Relaxed structures from a DFT study of these cases:
- N on Si's site with added H near the interface of pseudomorphic Si0.75Ge0.25 on Si(001)
- N on Si's site near the interface of pseudomorphic Si0.75Ge0.25 on Si(001)

They can include metastable forms and reference structures, such as a clean host or a free molecule. Learned potentials proposed many of the starting structures, and made any amorphous part.

A periodic cell (Ge30HNSi209), relaxed in r2SCAN:
241
Lattice="12.174 0 0 0 12.174 0 0 0 32.9198" pbc="T T T"
Si 7.915 0.598 0.691
Si 11.564 1.851 0.695
Si 3.039 3.029 0.713
Si 6.681 4.284 0.693
Ge 10.344 5.472 0.717
Si 1.831 6.681 0.711
Si 5.471 7.922 0.708
Ge 9.121 9.133 0.715
Ge 0.629 10.307 0.693
Si 4.27 11.563 0.718
Ge 0.014 0.022 2.089
Si 3.661 1.212 2.083
Ge 7.31 2.441 2.086
Si 10.968 3.628 2.106
Si 2.408 4.846 2.063
Si 6.106 6.105 2.058
Si 9.751 7.306 2.119
Si 1.232 8.477 2.108
Si 4.86 9.735 2.088
Si 8.474 10.975 2.089
Ge 4.25 5.489 3.44
Si 7.912 6.705 3.437
Si 1.866 0.603 3.468
Si 5.471 1.792 3.465
Si 9.164 3.025 3.479
Si 0.603 4.266 3.459
Si 11.582 7.888 3.473
Si 3.044 9.128 3.465
Si 6.673 10.348 3.463
Ge 10.309 11.563 3.495
Si 3.613 7.31 4.841
Si 7.298 8.51 4.791
Si 10.976 9.703 4.824
Si 2.471 10.964 4.822
Si 6.091 12.17 4.842
Si 9.722 1.237 4.893
Ge 1.212 2.426 4.867
Ge 4.871 3.619 4.879
Ge 8.533 4.874 4.853
Si 0.004 6.069 4.851
Si 7.892 0.63 6.225
Si 10.384 5.46 6.249
Si 1.821 6.668 6.219
Ge 5.483 7.872 6.202
Ge 9.141 9.073 6.199
Ge 0.625 10.353 6.215
Si 4.263 11.605 6.201
Si 11.538 1.815 6.267
Si 3.031 3.038 6.283
Si 6.711 4.244 6.263
Si 0.006 0.01 7.632
Si 3.655 1.213 7.62
Si 7.308 2.43 7.62
Si 10.96 3.643 7.63
Si 2.43 4.867 7.622
Si 6.086 6.044 7.625
Si 9.729 7.245 7.619
Si 1.204 8.48 7.574
Ge 4.885 9.772 7.594
Ge 8.546 10.962 7.613
Si 1.829 0.615 8.988
Si 5.479 1.84 8.975
Si 9.136 3.019 8.991
Si 0.611 4.257 8.996
Si 4.266 5.432 8.983
Si 7.914 6.642 8.972
Ge 11.559 7.91 9.01
Ge 3.002 9.123 8.98
Si 6.715 10.337 8.993
Si 10.391 11.553 9.016
Si 9.751 1.193 10.349
Si 8.505 4.838 10.345
Ge 6.122 0.006 10.362
Si 1.24 2.442 10.352
Si 4.87 3.632 10.376
Si 0.028 6.063 10.388
Ge 3.661 7.258 10.397
Ge 7.32 8.491 10.38
Si 10.957 9.751 10.428
Si 2.368 10.955 10.355
Si 7.972 0.599 11.749
Si 3.038 3.027 11.736
Si 6.709 4.237 11.728
Ge 10.328 5.496 11.747
Ge 4.22 11.535 11.722
Ge 11.585 1.792 11.756
Si 1.819 6.669 11.786
Si 5.491 7.861 11.79
Si 9.136 9.146 11.793
Si 0.614 10.338 11.786
Si 3.62 1.198 13.093
Si 7.35 2.42 13.071
Si 2.44 4.833 13.135
Si 6.108 6.032 13.143
Si 1.241 8.508 13.136
Ge 10.948 3.65 13.203
Si 9.689 7.317 13.155
Ge 4.886 9.701 13.183
Si 8.534 10.97 13.156
Si 0.03 12.145 13.182
Ge 5.48 1.842 14.374
Si 1.869 0.587 14.523
Si 9.058 3.071 14.544
Si 0.655 4.25 14.536
Si 4.253 5.486 14.453
Si 7.881 6.691 14.54
Ge 11.546 7.937 14.519
Si 10.361 11.566 14.521
Si 3.032 9.076 14.554
Si 6.724 10.386 14.552
H 4.976 3.354 15.794
Si 6.088 0.059 15.876
Ge 9.776 1.252 15.916
Ge 1.436 2.488 15.946
Si 8.303 4.828 15.931
Ge 12.123 6.046 15.939
Si 3.649 7.237 15.919
Si 7.292 8.532 15.9
Si 10.945 9.775 15.924
Si 2.454 10.939 15.903
N 4.812 3.86 16.683
Si 7.895 0.632 17.286
Si 11.667 1.876 17.294
Si 10.202 5.432 17.282
Si 1.817 6.693 17.311
Si 5.464 7.924 17.274
Si 9.116 9.139 17.272
Si 0.614 10.371 17.27
Si 4.278 11.597 17.258
Si 3.301 3.197 17.406
Si 6.43 4.253 17.381
Si 0.014 0.021 18.642
Si 10.943 3.661 18.648
Si 9.718 7.306 18.634
Si 1.217 8.544 18.639
Si 4.865 9.764 18.627
Si 8.505 10.97 18.635
Si 3.689 1.239 18.658
Si 7.272 2.448 18.658
Si 2.435 4.92 18.72
Si 6.056 6.141 18.702
Si 1.836 0.637 19.999
Si 9.117 3.049 20.003
Si 0.586 4.28 20.021
Si 7.912 6.715 20.024
Si 11.557 7.919 19.989
Si 3.042 9.158 20.002
Si 6.69 10.354 20.006
Si 10.343 11.581 19.988
Si 5.489 1.813 20.053
Si 4.249 5.534 20.077
Si 9.728 1.222 21.364
Si 1.21 2.45 21.369
Si 4.867 3.666 21.384
Si 8.519 4.877 21.369
Si 12.166 6.11 21.375
Si 3.64 7.357 21.409
Si 7.299 8.539 21.38
Si 10.95 9.751 21.351
Si 2.437 10.982 21.365
Si 6.092 12.164 21.397
Si 7.918 0.609 22.742
Si 11.556 1.835 22.725
Si 3.035 3.059 22.734
Si 6.696 4.27 22.738
Si 10.342 5.491 22.732
Si 1.811 6.722 22.745
Si 9.132 9.146 22.73
Si 0.602 10.363 22.717
Si 4.256 11.572 22.742
Si 5.479 7.939 22.752
Si 12.167 0.01 24.087
Si 3.646 1.23 24.093
Si 7.304 2.441 24.094
Si 10.953 3.662 24.089
Si 2.428 4.886 24.093
Si 6.085 6.099 24.096
Si 9.735 7.317 24.092
Si 1.204 8.545 24.098
Si 4.867 9.756 24.111
Si 8.526 10.963 24.103
Si 1.819 0.618 25.45
Si 5.475 1.834 25.451
Si 9.13 3.05 25.453
Si 0.604 4.271 25.452
Si 4.257 5.487 25.452
Si 7.912 6.705 25.455
Si 11.557 7.926 25.457
Si 3.036 9.142 25.457
Si 6.697 10.36 25.462
Si 10.35 11.574 25.46
Si 6.084 0.011 26.817
Si 9.739 1.227 26.819
Si 1.214 2.445 26.813
Si 4.867 3.659 26.811
Si 8.518 4.875 26.813
Si 12.169 6.096 26.814
Si 3.647 7.312 26.811
Si 7.303 8.529 26.817
Si 10.953 9.748 26.821
Si 2.43 10.969 26.815
Si 7.909 0.616 28.176
Si 11.566 1.835 28.178
Si 3.043 3.05 28.172
Si 6.691 4.263 28.173
Si 10.343 5.48 28.174
Si 1.824 6.702 28.173
Si 5.475 7.915 28.169
Si 9.127 9.138 28.179
Si 0.609 10.354 28.176
Si 4.257 11.573 28.176
Si 0.003 0.006 29.534
Si 3.651 1.226 29.538
Si 7.298 2.438 29.538
Si 10.955 3.658 29.542
Si 2.435 4.876 29.532
Si 6.077 6.088 29.531
Si 9.732 7.305 29.531
Si 1.22 8.528 29.534
Si 4.87 9.74 29.527
Si 8.518 10.965 29.538
Si 1.828 0.611 30.898
Si 5.474 1.829 30.905
Si 9.124 3.042 30.897
Si 0.615 4.266 30.895
Si 4.256 5.481 30.901
Si 7.902 6.697 30.887
Si 11.563 7.909 30.883
Si 3.053 9.127 30.893
Si 6.689 10.351 30.892
Si 10.35 11.575 30.89
Si 8.495 4.867 32.242
Si 0.019 6.097 32.249
Si 7.275 8.516 32.245
Si 10.953 9.736 32.225
Si 2.472 10.961 32.244
Si 9.741 1.219 32.263
Si 1.219 2.438 32.258
Si 4.856 3.654 32.267
Si 3.65 7.304 32.269
Si 6.085 12.172 32.262

A periodic cell (Ge30HNSi209), relaxed in r2SCAN:
241
Lattice="12.174 0 0 0 12.174 0 0 0 32.9198" pbc="T T T"
Si 7.911 0.599 0.692
Si 11.559 1.854 0.698
Si 3.034 3.033 0.717
Si 6.676 4.288 0.694
Ge 10.338 5.474 0.72
Si 1.824 6.686 0.714
Si 5.464 7.928 0.71
Ge 9.117 9.135 0.718
Ge 0.625 10.31 0.695
Si 4.265 11.566 0.719
Ge 0.002 0.023 2.095
Si 3.648 1.213 2.088
Ge 7.298 2.441 2.089
Si 10.955 3.629 2.114
Si 2.395 4.85 2.069
Si 6.094 6.108 2.061
Si 9.739 7.307 2.125
Si 1.218 8.48 2.115
Si 4.845 9.738 2.094
Si 8.463 10.976 2.094
Ge 4.236 5.496 3.447
Si 7.896 6.709 3.444
Si 1.85 0.607 3.478
Si 5.457 1.794 3.47
Si 9.146 3.022 3.487
Si 0.588 4.272 3.469
Si 11.566 7.892 3.484
Si 3.024 9.136 3.475
Si 6.658 10.351 3.469
Ge 10.295 11.564 3.505
Si 7.276 8.513 4.802
Si 10.953 9.704 4.84
Si 2.443 10.97 4.841
Si 9.696 1.232 4.907
Ge 1.188 2.429 4.879
Ge 4.848 3.622 4.884
Ge 8.508 4.873 4.859
Si 12.157 6.073 4.867
Si 3.593 7.318 4.85
Si 6.069 12.171 4.851
Si 7.863 0.623 6.245
Si 1.801 6.681 6.234
Ge 5.458 7.882 6.217
Ge 9.113 9.076 6.216
Ge 0.593 10.361 6.241
Si 4.241 11.607 6.215
Si 11.509 1.818 6.28
Si 3.008 3.045 6.292
Si 6.684 4.247 6.271
Si 10.353 5.461 6.258
Si 3.626 1.216 7.628
Si 7.273 2.43 7.63
Si 10.92 3.644 7.643
Si 2.401 4.873 7.632
Si 6.052 6.047 7.633
Si 9.693 7.242 7.63
Si 1.185 8.491 7.601
Ge 4.858 9.778 7.62
Ge 8.502 10.954 7.646
Si 12.128 0.018 7.66
Si 1.797 0.613 8.991
Si 5.445 1.842 8.991
Si 9.09 3.024 9.01
Si 0.574 4.263 8.998
Si 4.233 5.438 8.999
Si 7.871 6.645 8.986
Ge 11.525 7.906 9.012
Ge 2.985 9.132 9.021
Si 6.675 10.325 9.047
Si 10.328 11.573 9.058
Si 1.192 2.438 10.339
Ge 6.086 0.021 10.397
Si 9.667 1.217 10.407
Si 4.83 3.633 10.389
Si 8.451 4.842 10.359
Si 12.166 6.065 10.394
Ge 3.638 7.254 10.433
Ge 7.265 8.458 10.435
Si 10.915 9.746 10.424
Si 2.344 10.977 10.386
Si 2.98 3.034 11.725
Ge 10.278 5.512 11.737
Ge 11.546 1.791 11.753
Si 6.651 4.26 11.757
Si 1.781 6.657 11.8
Si 9.1 9.153 11.801
Si 0.577 10.317 11.775
Ge 4.197 11.554 11.774
Si 7.875 0.651 11.852
Si 5.451 7.803 11.883
Si 3.512 1.225 13.12
Si 2.375 4.815 13.135
Si 1.218 8.501 13.137
Si 7.23 2.511 13.201
Ge 10.88 3.653 13.168
Si 9.656 7.328 13.16
Ge 4.858 9.697 13.206
Si 8.49 10.976 13.168
Si 12.132 12.109 13.152
Si 6.024 5.952 13.273
Si 1.775 0.512 14.504
Ge 5.281 1.93 14.546
Si 0.574 4.237 14.501
Ge 11.53 7.931 14.518
Si 10.318 11.555 14.526
Si 9.043 3.105 14.573
Si 4.157 5.199 14.61
Si 7.871 6.697 14.563
Si 3.027 9.013 14.564
Si 6.688 10.422 14.567
N 4.375 3.583 15.602
Ge 9.707 1.237 15.907
Ge 1.2 2.392 15.863
Ge 0.04 6.07 15.93
Si 3.695 7.166 15.918
Si 7.295 8.561 15.911
Si 10.938 9.77 15.923
Si 2.44 10.888 15.894
Si 6.042 0.08 15.953
Si 8.533 4.922 15.971
H 5.252 3.827 16.201
Si 3.156 3.107 17.003
Si 7.88 0.637 17.321
Si 11.558 1.835 17.307
Si 10.363 5.485 17.302
Si 1.876 6.713 17.305
Si 5.5 7.888 17.275
Si 9.128 9.14 17.281
Si 0.608 10.356 17.27
Si 4.247 11.545 17.27
Si 6.792 4.298 17.362
Si 3.73 1.308 18.507
Si 2.545 4.847 18.547
Si 0.024 0.012 18.637
Si 9.761 7.322 18.648
Si 1.239 8.543 18.641
Si 4.886 9.727 18.628
Si 8.526 10.969 18.642
Si 7.377 2.486 18.68
Si 10.986 3.666 18.657
Si 6.169 6.105 18.668
Si 1.89 0.681 19.922
Si 0.696 4.254 19.943
Si 5.517 1.853 19.97
Si 9.19 3.042 20.045
Si 4.314 5.492 19.977
Si 7.953 6.735 20.036
Si 11.593 7.926 19.998
Si 3.066 9.148 19.998
Si 6.708 10.351 20.002
Si 10.369 11.575 20
Si 6.104 0.02 21.341
Si 1.258 2.449 21.343
Si 4.899 3.666 21.348
Si 0.058 6.084 21.323
Si 3.677 7.31 21.346
Si 2.478 11.012 21.315
Si 9.786 1.216 21.388
Si 8.558 4.885 21.369
Si 7.338 8.551 21.388
Si 10.983 9.753 21.36
Si 7.935 0.617 22.715
Si 11.614 1.833 22.725
Si 3.075 3.059 22.713
Si 6.723 4.27 22.718
Si 10.4 5.484 22.705
Si 1.856 6.709 22.712
Si 5.5 7.922 22.718
Si 9.164 9.156 22.738
Si 0.648 10.386 22.692
Si 4.287 11.586 22.711
Si 0.036 0.012 24.087
Si 3.675 1.232 24.079
Si 7.326 2.442 24.078
Si 10.989 3.661 24.078
Si 2.457 4.881 24.077
Si 6.108 6.095 24.079
Si 9.776 7.311 24.072
Si 1.245 8.547 24.059
Si 4.886 9.752 24.072
Si 8.545 10.977 24.093
Si 1.854 0.621 25.449
Si 5.499 1.834 25.441
Si 9.155 3.051 25.436
Si 0.634 4.274 25.444
Si 4.281 5.487 25.44
Si 7.942 6.7 25.432
Si 11.594 7.934 25.433
Si 3.062 9.145 25.436
Si 6.712 10.356 25.44
Si 10.373 11.585 25.446
Si 6.099 0.005 26.804
Si 9.758 1.232 26.81
Si 1.235 2.447 26.808
Si 4.884 3.658 26.802
Si 8.537 4.873 26.8
Si 0.018 6.103 26.8
Si 3.665 7.314 26.797
Si 7.323 8.525 26.796
Si 10.973 9.751 26.802
Si 2.453 10.966 26.806
Si 7.923 0.616 28.164
Si 11.582 1.841 28.173
Si 3.06 3.053 28.169
Si 6.707 4.264 28.165
Si 10.361 5.485 28.161
Si 1.841 6.707 28.164
Si 5.493 7.915 28.156
Si 9.143 9.14 28.163
Si 0.624 10.358 28.165
Si 4.273 11.572 28.171
Si 0.012 0.008 29.528
Si 3.659 1.225 29.534
Si 7.306 2.436 29.531
Si 10.964 3.664 29.536
Si 2.444 4.879 29.527
Si 6.086 6.088 29.524
Si 9.74 7.307 29.522
Si 1.227 8.53 29.528
Si 4.881 9.737 29.521
Si 8.528 10.964 29.528
Si 1.832 0.614 30.896
Si 5.48 1.831 30.903
Si 9.13 3.045 30.892
Si 0.621 4.271 30.894
Si 4.261 5.484 30.899
Si 7.907 6.701 30.883
Si 11.567 7.912 30.878
Si 3.059 9.129 30.889
Si 6.697 10.353 30.888
Si 10.356 11.577 30.886
Si 8.493 4.868 32.24
Si 7.274 8.517 32.245
Si 10.951 9.737 32.224
Si 2.471 10.962 32.243
Si 9.741 1.221 32.261
Si 1.218 2.44 32.259
Si 4.855 3.655 32.267
Si 0.016 6.1 32.25
Si 3.647 7.306 32.269
Si 6.085 12.172 32.261

A periodic cell (Ge30HNSi209), relaxed in r2SCAN:
241
Lattice="12.174 0 0 0 12.174 0 0 0 32.9198" pbc="T T T"
Si 7.917 0.602 0.693
Si 11.567 1.858 0.698
Si 3.04 3.035 0.715
Si 6.682 4.29 0.695
Ge 10.346 5.479 0.719
Si 1.831 6.688 0.712
Si 5.472 7.928 0.71
Ge 9.123 9.138 0.718
Ge 0.631 10.312 0.695
Si 4.272 11.567 0.72
Ge 0.022 0.031 2.093
Si 3.668 1.219 2.086
Ge 7.318 2.448 2.09
Si 10.978 3.641 2.112
Si 2.415 4.856 2.067
Si 6.113 6.114 2.063
Si 9.758 7.315 2.126
Si 1.238 8.486 2.113
Si 4.867 9.742 2.095
Si 8.482 10.983 2.095
Ge 4.258 5.502 3.447
Si 7.92 6.717 3.447
Si 1.874 0.615 3.475
Si 5.479 1.802 3.469
Si 9.174 3.037 3.485
Si 0.615 4.285 3.47
Si 11.59 7.902 3.484
Si 3.05 9.14 3.474
Si 6.683 10.356 3.472
Ge 10.318 11.575 3.504
Si 6.103 0.008 4.849
Si 7.315 8.523 4.807
Si 10.989 9.719 4.839
Si 2.481 10.98 4.835
Si 9.738 1.253 4.901
Ge 1.227 2.443 4.875
Ge 4.885 3.633 4.885
Ge 8.549 4.887 4.863
Si 0.024 6.091 4.869
Si 3.627 7.326 4.852
Si 7.906 0.648 6.231
Si 1.842 6.699 6.245
Ge 5.496 7.892 6.217
Ge 9.159 9.087 6.222
Ge 0.636 10.374 6.235
Si 4.277 11.62 6.213
Si 11.556 1.834 6.279
Si 3.047 3.058 6.293
Si 6.724 4.26 6.272
Si 10.402 5.476 6.261
Si 3.676 1.234 7.63
Si 7.325 2.447 7.629
Si 10.984 3.662 7.645
Si 2.452 4.888 7.636
Si 6.105 6.063 7.636
Si 9.763 7.259 7.641
Si 1.234 8.518 7.611
Ge 4.899 9.792 7.616
Ge 8.561 10.989 7.626
Si 0.024 0.037 7.652
Si 1.857 0.639 9.004
Si 5.497 1.865 8.99
Si 9.153 3.039 8.999
Si 0.637 4.277 9.014
Si 4.286 5.458 9
Si 7.935 6.663 8.98
Ge 11.599 7.914 9.044
Ge 3.03 9.171 9.037
Si 6.73 10.369 9.01
Si 10.404 11.581 9.033
Ge 6.132 0.039 10.391
Si 9.766 1.224 10.371
Si 1.27 2.461 10.367
Si 4.896 3.658 10.392
Si 8.532 4.859 10.352
Si 0.087 6.07 10.435
Ge 3.679 7.278 10.424
Ge 7.351 8.522 10.378
Si 10.986 9.775 10.43
Si 2.411 11.023 10.42
Si 6.729 4.288 11.742
Si 7.981 0.628 11.777
Ge 11.617 1.799 11.759
Si 3.063 3.068 11.758
Ge 10.358 5.514 11.753
Si 5.52 7.919 11.78
Si 9.163 9.178 11.791
Si 0.64 10.347 11.798
Ge 4.26 11.628 11.83
Si 1.886 6.644 11.868
Si 7.383 2.474 13.098
Si 6.127 6.115 13.128
Si 9.731 7.353 13.144
Si 1.27 8.514 13.146
Si 3.606 1.314 13.213
Ge 11.007 3.665 13.19
Si 2.542 4.809 13.248
Ge 4.89 9.723 13.205
Si 8.543 10.989 13.167
Si 0.037 12.142 13.185
Si 9.131 3.102 14.542
Si 7.93 6.744 14.519
Ge 11.579 7.942 14.523
Si 10.367 11.569 14.53
Si 1.837 0.574 14.569
Ge 5.514 1.97 14.55
Si 0.692 4.216 14.565
Si 4.448 5.324 14.61
Si 3.059 9.027 14.574
Si 6.717 10.435 14.558
H 6.431 4.199 14.741
N 5.617 3.982 15.339
Ge 9.73 1.239 15.916
Si 8.511 4.917 15.921
Ge 0.035 6.056 15.929
Si 3.701 7.174 15.937
Si 7.301 8.568 15.901
Si 10.952 9.772 15.926
Si 2.454 10.897 15.909
Si 6.053 0.065 15.97
Ge 1.309 2.42 16.009
Si 6.501 4.233 17.041
Si 3.253 3.11 17.249
Si 7.888 0.604 17.308
Si 11.572 1.831 17.321
Si 10.333 5.467 17.298
Si 1.869 6.655 17.333
Si 5.477 7.935 17.267
Si 9.125 9.137 17.274
Si 0.611 10.348 17.28
Si 4.224 11.585 17.303
Si 7.174 2.467 18.54
Si 6.003 6.03 18.543
Si 3.591 1.255 18.637
Si 9.717 7.3 18.634
Si 1.212 8.51 18.635
Si 4.845 9.746 18.638
Si 10.919 3.645 18.66
Si 2.411 4.79 18.652
Si 8.497 10.945 18.651
Si 12.157 12.163 18.656
Si 9.033 3.057 19.937
Si 7.858 6.641 19.932
Si 1.801 0.604 20.014
Si 5.43 1.81 19.987
Si 0.573 4.256 20.016
Si 4.218 5.467 19.991
Si 11.548 7.905 19.995
Si 3.023 9.132 20.006
Si 6.669 10.335 20.003
Si 10.323 11.555 20.003
Si 9.679 1.228 21.321
Si 8.482 4.862 21.342
Si 7.266 8.479 21.324
Si 1.182 2.429 21.368
Si 4.847 3.646 21.352
Si 12.146 6.084 21.366
Si 3.632 7.296 21.355
Si 10.933 9.728 21.36
Si 2.41 10.953 21.369
Si 6.066 12.171 21.354
Si 7.888 0.6 22.715
Si 11.513 1.828 22.701
Si 3.018 3.042 22.717
Si 6.668 4.253 22.718
Si 10.313 5.473 22.711
Si 1.804 6.694 22.719
Si 5.455 7.902 22.716
Si 9.096 9.101 22.698
Si 0.583 10.34 22.724
Si 4.24 11.564 22.719
Si 12.137 0.001 24.069
Si 3.631 1.218 24.079
Si 7.285 2.428 24.079
Si 10.927 3.65 24.076
Si 2.414 4.867 24.08
Si 6.066 6.079 24.081
Si 9.712 7.294 24.079
Si 1.196 8.516 24.085
Si 4.854 9.735 24.075
Si 8.499 10.939 24.065
Si 1.797 0.611 25.431
Si 5.459 1.822 25.441
Si 9.108 3.037 25.443
Si 0.585 4.258 25.437
Si 4.241 5.475 25.442
Si 7.892 6.688 25.445
Si 11.542 7.905 25.44
Si 3.027 9.13 25.438
Si 6.678 10.342 25.439
Si 10.323 11.553 25.436
Si 9.722 1.21 26.802
Si 1.2 2.436 26.802
Si 4.855 3.649 26.803
Si 8.504 4.862 26.807
Si 12.156 6.082 26.805
Si 3.638 7.305 26.8
Si 7.292 8.518 26.803
Si 10.941 9.734 26.802
Si 2.418 10.96 26.795
Si 6.072 12.171 26.801
Si 7.896 0.606 28.166
Si 11.552 1.824 28.165
Si 3.031 3.043 28.164
Si 6.678 4.256 28.169
Si 10.332 5.471 28.167
Si 1.814 6.696 28.162
Si 5.466 7.91 28.162
Si 9.118 9.129 28.167
Si 0.598 10.347 28.16
Si 4.244 11.566 28.163
Si 12.172 0 29.525
Si 3.645 1.221 29.53
Si 7.292 2.431 29.533
Si 10.948 3.65 29.535
Si 2.429 4.873 29.525
Si 6.072 6.085 29.527
Si 9.727 7.3 29.525
Si 1.213 8.525 29.525
Si 4.863 9.737 29.519
Si 8.514 10.959 29.53
Si 1.823 0.609 30.893
Si 5.468 1.827 30.902
Si 9.119 3.039 30.894
Si 0.61 4.264 30.89
Si 4.25 5.481 30.898
Si 7.897 6.697 30.885
Si 11.559 7.909 30.878
Si 3.048 9.126 30.888
Si 6.685 10.35 30.888
Si 10.347 11.574 30.886
Si 8.495 4.869 32.242
Si 0.019 6.099 32.247
Si 7.275 8.518 32.245
Si 10.953 9.738 32.224
Si 2.473 10.962 32.243
Si 6.087 -0.001 32.261
Si 9.743 1.22 32.263
Si 1.22 2.439 32.256
Si 4.857 3.656 32.266
Si 3.649 7.307 32.268
